PBEsol+DMFT gives FeGa4Mn4Ni4Ru3 (P-43m) a largest lasting moment of a d shell in the paramagnet of 3.361 μB and a largest instantaneous moment of a d shell of 3.565 μB.
PBEsol+DMFT gives inverse Heusler Ti2FeGa (F-43m) a largest lasting moment of a d shell in the paramagnet of 0.512 μB, a largest instantaneous moment of a d shell of 1.822 μB and a mass enhancement of the quasiparticles of 1.400.
PBEsol+DMFT gives CMn6N2 (P-31m) (under an applied pressure of 5 GPa) a largest lasting moment of a d shell in the paramagnet of 1.403 μB, a largest instantaneous moment of a d shell of 2.399 μB and a mass enhancement of the quasiparticles of 3.093.
PBEsol+DMFT predicts that Fe2Mn6Pd (C2/m) (ε_biax = +0.8% in the (001) plane) (remark: not the ground state) has a largest lasting moment of a d shell in the paramagnet of 1.845 μB, a largest instantaneous moment of a d shell of 2.681 μB and a mass enhancement of the quasiparticles of 2.684.
PBEsol+DMFT gives Ta2MoPd9 (P4/mmm) (+2.4% biaxial strain in the (001) plane) a largest lasting moment of a d shell in the paramagnet of 3.190 μB and a largest instantaneous moment of a d shell of 3.455 μB.
PBEsol+DMFT predicts that FeCo3Ni3 (P63/m) (-3.6% biaxial strain in the (0001) plane) has a largest lasting moment of a d shell in the paramagnet of 2.087 μB and a largest instantaneous moment of a d shell of 2.493 μB.
PBEsol+DMFT predicts that Au5Mo (P2/m) ((001) plane strained biaxially by +1.6%, remaining dimensions unchanged) has a largest lasting moment of a d shell in the paramagnet of 2.277 μB and a largest instantaneous moment of a d shell of 2.821 μB.
PBEsol+DMFT gives CoGaPt (C2/m) a largest lasting moment of a d shell in the paramagnet of 1.119 μB, a largest instantaneous moment of a d shell of 1.670 μB and a mass enhancement of the quasiparticles of 2.696.
PBEsol+DMFT gives V3ZnN2 (P63/mmc) a largest lasting moment of a d shell in the paramagnet of 0.320 μB, a largest instantaneous moment of a d shell of 1.859 μB and a mass enhancement of the quasiparticles of 1.381.
PBEsol+DMFT gives CuMo2O8Zn (P-1) (under an applied pressure of 16 GPa) a largest lasting moment of a d shell in the paramagnet of 0.787 μB and a largest instantaneous moment of a d shell of 0.924 μB.
PBEsol+DMFT gives CoCuPd4W2 (P4/mmm) a largest lasting moment of a d shell in the paramagnet of 0.410 μB, a largest instantaneous moment of a d shell of 1.517 μB and a mass enhancement of the quasiparticles of 1.105.
PBEsol+DMFT predicts that NbRe2S3Se3 (P3m1) has a largest lasting moment of a d shell in the paramagnet of 0.226 μB, a largest instantaneous moment of a d shell of 1.704 μB and a mass enhancement of the quasiparticles of 1.049.